Q: What does PBEsol ΔSCF on r²SCAN+rVV10 geometries give for a C atom (bonded to 3 H and Si; one of 3 alike) of intact adsorbed SiHMe3 on surface-hydroxylated m-ZrO2(-111) (4.5 OH_br/nm²) (0.75 nm⁻² coverage) (remark: not checked against measurements)?
A: The core-level C 1s binding-energy shift (relative to C bonded to 3 H and Si in gaseous SiHMe3) is -0.62 eV.

Task: estimate the r²SCAN ΔSCF on r²SCAN+rVV10 geometries result for a C atom (bonded to 3 H and N; one of 6 alike) of intact adsorbed In(NMe2)3 on hydroxylated alpha-phase Al2O3 (0001) with 15.3 × 10¹⁴ bridging OH groups per cm² (0.73 nm⁻² coverage) (remark: not checked against measurements).
Answer: core-level C 1s binding-energy shift (relative to C bonded to 3 H and N in gaseous In(NMe2)3) -0.99 eV, initial-state part of the C 1s shift (relative to C bonded to 3 H and N in gaseous In(NMe2)3) -0.20 eV and final-state (screening) part of the C 1s shift (relative to C bonded to 3 H and N in gaseous In(NMe2)3) -0.79 eV

Q: What does HSE06 ΔSCF on r²SCAN+rVV10 geometries give for a C atom (bonded to 3 H and N; one of 3 alike) of intact adsorbed NMe3 on bare monoclinic HfO2(-111) (coverage 0.76 per nm²) (remark: not checked against measurements)?
A: The core-level C 1s binding-energy shift (relative to C bonded to 3 H and N in gaseous NMe3) is 0.01 eV.

Q: What does PBEsol ΔSCF on r²SCAN+rVV10 geometries give for a C atom (in C6H14N; bonded to H, N and 2 C; one of 2 alike) of the adsorbed product of the step SiH3(NiPr2) → SiH3* + NiPr2* on clean Ge(100)-p(2×2) surface with asymmetric dimers (0.78 nm⁻² coverage) (remark: not checked against measurements; the product may have lower forms)?
A: The core-level C 1s binding-energy shift (relative to C bonded to H, N and 2 C in gaseous SiH3(NiPr2)) is -1.10 eV.

Task: estimate the r²SCAN ΔSCF on r²SCAN+rVV10 geometries result for a C atom (in C16H41N4Nb; bonded to 3 H and C; one of 9 alike) of reacted Nb(NtBu)(NEt2)3 (turned into C16H41N4Nb (with H2 from the slab, on O)) on silanol-terminated SiO2 (α-cristobalite, (101) face) with 4.9 single ≡Si–OH sites per nm² (0.61 nm⁻² coverage) (remark: not checked against measurements; other products may be lower).
Answer: core-level C 1s binding-energy shift (relative to C bonded to 3 H and C in gaseous Nb(NtBu)(NEt2)3, a mean over 9 such atoms) 0.73 eV, initial-state part of the C 1s shift (relative to C bonded to 3 H and C in gaseous Nb(NtBu)(NEt2)3, a mean over 9 such atoms) 1.18 eV and final-state (screening) part of the C 1s shift (relative to C bonded to 3 H and C in gaseous Nb(NtBu)(NEt2)3, a mean over 9 such atoms) -0.45 eV

Task: estimate the PBEsol ΔSCF on r²SCAN+rVV10 geometries result for a C atom (bonded to 3 H and Si; C-Si 1.87 Å) of intact adsorbed SiMe3(NMe2) on bare β-Si3N4 (10-10) surface (0.76 nm⁻² coverage) (remark: not checked against measurements; a bond of the surface opens).
Answer: EB(C 1s) − EB(C 1s of C bonded to 3 H and one Si in SiMe3(NMe2) gas) 1.10 eV

Task: estimate the r²SCAN ΔSCF on r²SCAN+rVV10 geometries result for a C atom (bonded to 3 H and C) of intact adsorbed C2H5 on adsorbate-free Cu (111) facet (1.14 nm⁻² coverage) (remark: not checked against measurements).
Answer: work-function-corrected C 1s binding energy shift vs. C with 4 bonded H neighbours in CH4 vapour (Φ of the adsorbate-free surface added) -1.61 eV, initial-state C 1s binding energy shift (vs. C bound to 4 H in gaseous CH4, work function of the adsorbate-free surface added) 1.37 eV and final-state (FS) term of the C 1s CLS (ref. C bound to 4 H in CH4 gas, adsorbate-free surface WF added) -2.98 eV

Task: estimate the r²SCAN ΔSCF on r²SCAN+rVV10 geometries result for a C atom (bonded to 3 H and Al) of intact adsorbed AlMe2Cl on adsorbate-free W (110) facet (0.88 nm⁻² coverage) (remark: not checked against measurements; at best metastable, as a reacted form is lower).
Answer: C 1s CLS (reference: C bonded to 3 H and Al in AlMe2Cl gas, WF of the adsorbate-free surface added) -1.89 eV, initial-state part of the C 1s shift (relative to C bonded to 3 H and Al in gaseous AlMe2Cl, after adding the adsorbate-free surface's work function) 0.19 eV and final-state (screening) part of the C 1s shift (relative to C bonded to 3 H and Al in gaseous AlMe2Cl, after adding the adsorbate-free surface's work function) -2.08 eV